Computed values

At the r²SCAN+rVV10 level, neutral V<sub>O</sub> (next to 2 Ni and 1 Sb) in schafarzikite-type NiSb<sub>2</sub>O<sub>4</sub> (28-atom cell) (remark: not the ground state) shows a total magnetic moment per cell of 8 μB and a max. atomic spin moment m<sub>s</sub> of 1.640 μB.

At the MACE-MPA-0 (machine-learned potential) level, an alpha-Ga<sub>2</sub>O<sub>3</sub>(10-11) slab (4.1 Å film) shows a surface energy γ of 1.18 J m⁻².

At the r²SCAN level, Ag<sub>Zn</sub> (site 3 of 3) in monoclinic Mg<sub>2</sub>Zn<sub>3</sub>O<sub>5</sub> (space group Cm) (1 in 9) shows a cell length a of 5.615 angstrom, a lattice constant b of 3.241 angstrom, a c-axis length of 13.38 angstrom, a ⟨d<sub>NN</sub>⟩ (dopant site, 4-fold coordination) of 2.211 angstrom and a ΔV/V (per-atom volumes) of 1.879 %.

At the PET-OMat-S (machine-learned potential) level, MoWV2O8 (space group P1) (remark: doubtful) shows an elastic Debye temperature θ<sub>D</sub> of 553.5 K.

According to MACE-MPA-0 (machine-learned potential), rhombohedral NdGaO<sub>3</sub> (space group R-3c) has a maximum zone-centre vibrational frequency of the computational cell of 676.6 cm^-1.

According to GGA-PBEsol, orthorhombic Sr<sub>3</sub>Ca<sub>3</sub>Au<sub>2</sub>Zn<sub>2</sub> (space group Amm2) has a DOS within ~0.4 eV of E<sub>F</sub> of 0.721 states/eV per atom.

According to HSE06@PBE, a monoclinic KSb<sub>2</sub>(010) slab (space group C2/m) (8.4 Å film) has an IP of 4.14 eV.

According to GGA-PBE, monoclinic CoNiSi<sub>4</sub> (space group C2/m) has a cell length a of 6.588 angstrom, a lattice constant b of 3.803 angstrom and a c-axis length of 12.66 angstrom.

According to GGA-PBEsol, Zn3CdS4 (space group P-43m) has a mass per unit volume of 4.432 g/cm^3, a ⟨d<sub>NN</sub>⟩ of 2.351 angstrom, a cell length a of 5.470 angstrom, a mean interatomic distance between cadmium and its 4 nearest neighbouring atoms of 2.488 angstrom and a mean interatomic distance between zinc and its 4 nearest neighbouring atoms of 2.332 angstrom.

According to SevenNet-l3i5+D3(BJ) (machine-learned potential), As substituting for S in Hf2SSe3 (space group P-3m1) (1 in 6) has a ΔE<sub>sub</sub> of 2.26 eV.

According to PW91, an α-ZrSi(010) slab (space group Pnma) (7.5 Å film) (remark: doubtful: it includes the strain energy of another functional's geometry) has a surface energy γ of 1.78 J m⁻².

At the r²SCAN level, MoPtNi (space group Imm2) (remark: doubtful: it includes the strain energy of another functional's geometry) shows a ΔE<sub>f</sub> of -0.23 eV/atom.

At the optB88-vdW level, an orthorhombic HfZr<sub>2</sub>TiN<sub>2</sub>(010) slab (space group Amm2) (7.6 Å film) shows a DOS within ~0.2 eV of E<sub>F</sub> of 0.897 states/eV per atom.

At the optB88-vdW level, the (11-20) surface of SnGe2Se2Te (space group P3m1) (4.2 Å film) shows an IP of 5.11 eV.

According to GGA-PBEsol, the (11-20) surface of wurtzite BeTe (space group P63mc) (12.0 Å film) has an IP of 5.37 eV.

According to GGA-PBEsol, a NiAs-type NiTe(11-20) slab (space group P6<sub>3</sub>/mmc) (7.9 Å film) has a WF of 4.63 eV.

At the GGA-PBE level, neutral V<sub>Be</sub> (site 3 of 3) in monoclinic Be<sub>5</sub>Pd (space group Cm) (under -0.5% of biaxial strain in the (110) plane, 36-atom cell) shows a DOS within ~0.4 eV of E<sub>F</sub> of 0.148 states/eV per atom.

According to MACE-MPA-0 (machine-learned potential), neutral Li<sub>Zr</sub> in trigonal LiYHfZr (space group P3m1) (36-atom cell, from the pure elements) has an E<sub>f</sub> of 0.85 eV.

According to PET-OMAD-S+D3(BJ) (machine-learned potential), a sheet of Zr2Se3S (space group Cm) (1 layer) has a cleaving energy of 0.73 J m⁻².

At the r²SCAN0 level, H substituting for O (site 3 of 3) in Ba3Ti2O7 (space group Fmm2) (1 in 14) shows a calculated highest occupied to lowest unoccupied eigenvalue gap of 0.000 eV.

According to PW91, a neutral Ge vacancy (next to 3 Se and 3 Te) in SnGe2SeTe2 (space group P3m1) (24-atom cell, from the pure elements) (remark: doubtful: it includes the strain energy of another functional's geometry) has an E<sub>f</sub> of 0.54 eV.

According to GGA-PBE, a body-centered cubic Au(111) slab (5.6 Å film) has a calculated band gap of 0.00 eV. When bulk Au (Fm-3m) is measured, the band gap is 0 eV (a metal, no gap).

According to GGA-PBEsol, Al<sub>Si</sub> (site 2 of 2) in 4H-SiC (space group P6<sub>3</sub>mc) (1 in 16) has a ΔE<sub>sub</sub> of 1.79 eV.

According to GGA-PBEsol, the (100) surface of HfTi5N6 (space group C2/m) (9.0 Å film) has a surface energy γ of 2.92 J m⁻².

At the PBE+D4 level, the (110) surface of CuPN2 (space group I-42d) (7.7 Å film) shows an E<sub>vac</sub> − E<sub>CBM</sub> of 4.22 eV.

At the GGA-PBEsol level, hexagonal Ti<sub>2</sub>SiGe (space group P-6m2) shows a volume per atom of 16.9 Å^3/atom.

According to MACE-MPA-0 (machine-learned potential), neutral V<sub>Nb</sub> in a sheet of NbO<sub>2</sub> (under +1% of biaxial strain in its plane, 36-atom cell, Nb-rich) has an E<sub>f</sub> of 3.83 eV.

At the GGA-PBEsol level, hexagonal ZrN (space group P6<sub>3</sub>/mmc) shows a cell length a of 3.167 angstrom, a c-axis length of 5.647 angstrom, a mass per unit volume of 7.127 g/cm^3, a ⟨d<sub>NN</sub>⟩ of 2.310 angstrom and a shortest interatomic distance d<sub>min</sub> of 2.310 angstrom. Measurements on ZrN (fcc, Fm-3m) find a density of 7.35 g/cm³.

At the r²SCAN level, orthorhombic Sc<sub>2</sub>BC<sub>2</sub> (space group Fmmm) shows a cell length a of 4.724 angstrom, a lattice constant b of 4.725 angstrom, a c-axis length of 10.67 angstrom, a mass per unit volume of 3.479 g/cm^3, a ⟨d<sub>NN</sub>⟩ of 1.780 angstrom and a mean interatomic distance between scandium and its 5 nearest neighbouring atoms of 2.340 angstrom.

At the GGA-PBEsol level, cubic SnSi<sub>3</sub>C<sub>4</sub> (space group P-43m) shows a bulk modulus B<sub>0</sub> of 196 GPa.

According to GGA-PBE, the (11-20) surface of MgCdTe2 (space group R3m) (7.0 Å film) has a ⟨d<sub>NN</sub>⟩ of 2.780 angstrom, a film thickness measured between the outermost atomic centers of 5.038 angstrom and a shortest interatomic distance d<sub>min</sub> of 2.753 angstrom.

At the PET-OMat-S (machine-learned potential) level, Na2In3Pb3 (space group Pmmm) shows a volume per atom of 28.3 Å^3/atom.